Simulation summary

## monoclinic Cu5Ni2 (space group No. 12), (100) facet, thickness t = 4.1 Å
DFT-r2SCAN results
mean distance to the nearest neighbour: 2.407 Å
distance between the film's outermost nuclei: 3.394 Å
shortest distance between two atoms: 2.359 Å

## Ni3Pt, slab model of the (111) surface, around 8 Å in thickness
DFT-PBEsol results
work function: 5.31 eV

## Cs4IrPtF12 (space group P-3m1)
DFT-PBE results
lattice constant a: 6.348 Å
lattice constant c: 10.51 Å

## trigonal C2PbSi (space group No. 156), (11-20) facet, thickness t = 6.8 Å
rSCAN results
ionization potential: 4.92 eV

## orthorhombic ordered Ga0.5Al0.5P (space group No. 26), (010) facet, thickness t = 13.4 Å
DFT-r2SCAN results
electron affinity: 4.06 eV

## triclinic AsBr4P3Pd4 (space group No. 1)
LAK results
remark: doubtful: it includes the strain energy of another functional's geometry
formation energy: -0.25 eV per atom

## trigonal HfSSe (space group No. 164)
PET-OMat-S+D3(BJ) (machine-learned potential) results
volume: 22.9 Å³ per atom

## monoclinic AsP5Ta3V3 (space group No. 8)
MACE-MPA-0 (machine-learned potential) results
formation energy: -0.76 eV per atom

## Al5GaAs4Sb2 (space group Cm)
DFT-PBE results
shear modulus (Hill average): 35.71 GPa
Young's modulus (Hill average): 89.27 GPa
highest zone-centre vibration of the computed cell: 339.8 cm⁻¹
energy of mixing from Al3As2Sb and Ga3As2Sb in the Imm2 structure: -2.089 meV/atom
Poisson's ratio (Hill average): 0.250
Vickers hardness (empirical estimate): 5.393 GPa

## trigonal AlN2W (space group No. 156), cobalt at the aluminum position, 25% Co doping
WC results
density of states within about 0.4 eV of the Fermi level: 0.487 states/eV per atom

## trigonal ordered Mg0.25Zn0.75O (space group No. 156), neutral zinc vacancy (site 3 of 3), 32 atoms/cell
DFT-PBEsol results
mean outward shift of the defect site's first shell of neighbours: 0.158 Å
largest shift of a host atom: 0.187 Å

## rhombohedral Sb2Se2Te (space group No. 160), 2D sheet, thickness of 2 layers
r²SCAN+D3(BJ) results
remark: doubtful
electron affinity: 4.13 eV